Formula	Space group	Case	Method	Remark	ΔE_f [eV]
PtPdTe4	P21/c, no. 14	neutral Te vacancy defect (Vac_Te) (next to 1 Pd, 2 Pt and 1 Te), 24-atom simulation cell, with respect to the elemental phases	optB88-vdW	doubtful: it includes the strain energy of another functional's geometry	1.33